DFT results

Ga₅In₅NiLa₂ in I4̄m2, +0.8% biaxial strain in the (001) plane / r²SCAN / DOS within ~0.4 eV of EF: 0.325 states/eV per atom
tetragonal Mo5Si3 in I4/mcm, -0.5% biaxial strain in the (001) plane / AM05 / DOS within ~0.4 eV of EF: 0.618 states/eV per atom / E_strain: 1.224 meV atom⁻¹ / average in-plane stress (σxx + σyy)/2 (tensile > 0): -2.801 GPa
Ru₆LuYC₄ in P6/mmm, +1.5% biaxial strain in the (0001) plane / GGA-PBEsol / DOS within ~0.4 eV of EF: 0.466 states/eV per atom / E_strain: 7.747 meV atom⁻¹ / average in-plane stress (σxx + σyy)/2 (tensile > 0): 7.129 GPa
CuCo₇Nb₄ in P2/m, +1.5% uniaxial strain along [001], other dimensions held / RPBE / DOS within ~0.4 eV of EF: 1.540 states/eV per atom
murdochite-type Ni6MnO8 in Fm-3m / DFT-LDA (remark: not the ground state) / DOS within ~0.4 eV of EF: 1.211 states/eV per atom / largest single-site spin moment (m_max): 0.010 μ_B
ZrMo3N4 in P-3m1 / r2SCAN+rVV10 / DOS within ~0.4 eV of EF: 0.382 states/eV per atom
ZrBe₁₂ in I4/mmm / TPSS / DOS within ~0.4 eV of EF: 0.188 states/eV per atom
ordered Mg₀.₅Cd₀.₅Sn₂O₃ in P3m1, on the lattice of MgCdZn4O6 / GGA-PBEsol / DOS within ~0.4 eV of EF: 0.147 states/eV per atom
Mo₃TaS₆Se₂ in Imm2, +1% uniaxial strain along [100] / AM05 (remark: doubtful) / DOS within ~0.4 eV of EF: 0.233 states/eV per atom
Sn₄VS₉Se in P3m1, -1.2% biaxial strain in the (0001) plane / DFT-LDA / DOS within ~0.4 eV of EF: 0.190 states/eV per atom / spin polarization ratio near the Fermi energy: 63.50 % / largest single-site spin moment (m_max): 1.063 μ_B
WHfO₄ in Pc / r²SCAN / DOS within ~0.4 eV of EF: 0.342 states/eV per atom
NbVO₄ in P2₁, spins ferromagnetic / r²SCAN / DOS within ~0.4 eV of EF: 0.212 states/eV per atom / spin polarization ratio near the Fermi energy: 88.59 % / largest single-site spin moment (m_max): 1.777 μ_B
MoZrCS in P6̄m2, P-6m2 order with 0% unlike pairs / GGA-PBE / DOS within ~0.4 eV of EF: 0.526 states/eV per atom
WTeO₆ in Pmmn / LAK (remark: doubtful) / DOS within ~0.4 eV of EF: 0.138 states/eV per atom
ordered Mg₀.₅Cd₀.₅C₆ in P6/mmm, at 15 GPa / GGA-PBE / DOS within ~0.4 eV of EF: 0.169 states/eV per atom
MoW₂TaS₈ in Pmm2 / GGA-PBEsol / DOS within ~0.4 eV of EF: 0.218 states/eV per atom
ordered HfS₁.₅Se₀.₅ in Imm2, on the lattice of Mo2S3Se / r2SCAN+D3(BJ) / DOS within ~0.4 eV of EF: 0.245 states/eV per atom
Ir3Ge7 in Im-3m / GGA-PBEsol / DOS within ~0.4 eV of EF: 0.200 states/eV per atom
Li8WO6 in R-3, +3% biaxial strain in the (0001) plane / GGA-PBE (remark: doubtful) / DOS within ~0.4 eV of EF: 0.463 states/eV per atom
TaScSbP in P6̄m2 / GGA-PBE / DOS within ~0.4 eV of EF: 0.443 states/eV per atom
Al₆P₂As₃Sb in P3m1 / DFT-LDA / DOS within ~0.4 eV of EF: 0.311 states/eV per atom
ordered PdSe₀.₇₅S₁.₂₅ in R3, -0.8% biaxial strain in the (0001) plane / r²SCAN / DOS within ~0.4 eV of EF: 0.563 states/eV per atom / E_strain: 1.033 meV atom⁻¹ / average in-plane stress (σxx + σyy)/2 (tensile > 0): -1.089 GPa
ordered In₀.₅Ga₂.₅N₂As in Cm, +3% uniaxial strain along [010], other dimensions held / GGA-PBEsol (remark: doubtful) / DOS within ~0.4 eV of EF: 0.035 states/eV per atom
NbSi₆C₇ in R3m, +2% biaxial strain in the (0001) plane / revPBE / DOS within ~0.4 eV of EF: 0.169 states/eV per atom